Computed values

* the gas-phase reaction SiCl3(NHtBu) → SiCl3(NH2) + Me2C=CH2: transition-state theory on CCSD(T)//PBE0-D3(BJ) (remark: not checked against measurements) log10 k_uni (s⁻¹) in the high-pressure limit at 200 °C -17.3, log10 k_uni (s⁻¹) in the high-pressure limit at 300 °C -11.8, log10 k_uni (s⁻¹) in the high-pressure limit at 400 °C -8.0
* the gas-phase reaction BiH2(SMe) → BiH + MeSH: transition-state theory on CCSD(T)//PBE0-D3(BJ) (remark: not checked against measurements; the products need a change of spin) log10 k_uni (s⁻¹) in the high-pressure limit at 200 °C 0.5, log10 k_uni (s⁻¹) in the high-pressure limit at 300 °C 2.7, log10 k_uni (s⁻¹) in the high-pressure limit at 400 °C 4.3
* gas-phase reaction GeH3Ph → GeH2 + C6H6: transition-state theory on PBE0-D3(BJ) (remark: not checked against measurements) log10 k_uni (s⁻¹) in the high-pressure limit at 200 °C -12.1, log10 k_uni (s⁻¹) in the high-pressure limit at 300 °C -7.6, log10 k_uni (s⁻¹) in the high-pressure limit at 400 °C -4.5
* gas-phase reaction InH2(CF3) → InH + CHF3: transition-state theory on PBE0-D3(BJ) (remark: not checked against measurements) log10 k_uni (s⁻¹) in the high-pressure limit at 200 °C -9.8, log10 k_uni (s⁻¹) in the high-pressure limit at 300 °C -5.8, log10 k_uni (s⁻¹) in the high-pressure limit at 400 °C -2.9
* the gas-phase reaction TeHPh → Te + C6H6: transition-state theory on ωB97M-V//PBE0-D3(BJ) (remark: not checked against measurements; the products need a change of spin) log10 k_uni (s⁻¹) in the high-pressure limit at 200 °C -2.7, log10 k_uni (s⁻¹) in the high-pressure limit at 300 °C 0.0, log10 k_uni (s⁻¹) in the high-pressure limit at 400 °C 1.9
* gas-phase reaction TiCl3(StBu) → TiCl3(SH) + Me2C=CH2: transition-state theory on PBE0-D3(BJ)//ωB97M-V (remark: not checked against measurements; a lower saddle may have been missed) log10 k_uni (s⁻¹) in the high-pressure limit at 200 °C -2.2, log10 k_uni (s⁻¹) in the high-pressure limit at 300 °C 0.6, log10 k_uni (s⁻¹) in the high-pressure limit at 400 °C 2.6
* gas-phase reaction Y(nPr)3 → YH(nPr)2 + propene: transition-state theory on r²SCAN-D4//PBE0-D3(BJ) (remark: not checked against measurements; the saddle lies below the separated products) log10 k_uni (s⁻¹) in the high-pressure limit at 200 °C 6.6, log10 k_uni (s⁻¹) in the high-pressure limit at 300 °C 7.8, log10 k_uni (s⁻¹) in the high-pressure limit at 400 °C 8.7
* the gas-phase reaction Se(iBu)2 → SeH(iBu) + Me2C=CH2: transition-state theory on PBE0-D3(BJ) (remark: not checked against measurements) log10 k_uni (s⁻¹) in the high-pressure limit at 200 °C -15.5, log10 k_uni (s⁻¹) in the high-pressure limit at 300 °C -10.3, log10 k_uni (s⁻¹) in the high-pressure limit at 400 °C -6.6
* the gas-phase reaction Mo(O)HCl2 → MoOCl + HCl: transition-state theory on r²SCAN-D4//PBE0-D3(BJ) (remark: not checked against measurements; the saddle lies below the separated products; the products need a change of spin) log10 k_uni (s⁻¹) in the high-pressure limit at 200 °C -13.2, log10 k_uni (s⁻¹) in the high-pressure limit at 300 °C -8.5, log10 k_uni (s⁻¹) in the high-pressure limit at 400 °C -5.2
* the gas-phase reaction Ti(OMe)3(OiPr) → TiH(OMe)3 + Me2CO: transition-state theory on ωB97M-V//PBE0-D3(BJ) (remark: not checked against measurements; the saddle lies below the separated products) log10 k_uni (s⁻¹) in the high-pressure limit at 200 °C -7.7, log10 k_uni (s⁻¹) in the high-pressure limit at 300 °C -4.0, log10 k_uni (s⁻¹) in the high-pressure limit at 400 °C -1.4
* gas-phase reaction SnH3(NEtMe) → SnH4 + MeN=CHMe: transition-state theory on ωB97M(2)//PBE0-D3(BJ) (remark: not checked against measurements) log10 k_uni (s⁻¹) in the high-pressure limit at 200 °C -15.4, log10 k_uni (s⁻¹) in the high-pressure limit at 300 °C -10.4, log10 k_uni (s⁻¹) in the high-pressure limit at 400 °C -6.9
* gas-phase reaction Hf(iBu)(OMe)3 → HfH(OMe)3 + Me2C=CH2: transition-state theory on CCSD(T)//PBE0-D3(BJ) (remark: not checked against measurements) log10 k_uni (s⁻¹) in the high-pressure limit at 200 °C -2.3, log10 k_uni (s⁻¹) in the high-pressure limit at 300 °C 0.4, log10 k_uni (s⁻¹) in the high-pressure limit at 400 °C 2.3
* gas-phase reaction GeH3(hmds) → GeH2 + SiMe3(NHSiMe3), hmds: bis(trimethylsilyl)amido: transition-state theory on ωB97M(2)//PBE0-D3(BJ) (remark: not checked against measurements) log10 k_uni (s⁻¹) in the high-pressure limit at 200 °C -12.4, log10 k_uni (s⁻¹) in the high-pressure limit at 300 °C -7.9, log10 k_uni (s⁻¹) in the high-pressure limit at 400 °C -4.8
* gas-phase reaction GaH2(NEt2) → GaH3 + EtN=CHMe: transition-state theory on r²SCAN-D4//PBE0-D3(BJ) (remark: not checked against measurements; the saddle lies below the separated products) log10 k_uni (s⁻¹) in the high-pressure limit at 200 °C -0.8, log10 k_uni (s⁻¹) in the high-pressure limit at 300 °C 1.7, log10 k_uni (s⁻¹) in the high-pressure limit at 400 °C 3.4
* the gas-phase reaction ZnH(NEtMe) → ZnH(NHMe) + C2H4: transition-state theory on ωB97M-V//PBE0-D3(BJ) (remark: not checked against measurements) log10 k_uni (s⁻¹) in the high-pressure limit at 200 °C -16.8, log10 k_uni (s⁻¹) in the high-pressure limit at 300 °C -11.5, log10 k_uni (s⁻¹) in the high-pressure limit at 400 °C -7.8
* gas-phase reaction ZnMe(NiPr2) → ZnHMe + iPrN=CMe2: transition-state theory on ωB97M(2)//PBE0-D3(BJ) (remark: not checked against measurements) log10 k_uni (s⁻¹) in the high-pressure limit at 200 °C -5.8, log10 k_uni (s⁻¹) in the high-pressure limit at 300 °C -2.4, log10 k_uni (s⁻¹) in the high-pressure limit at 400 °C -0.1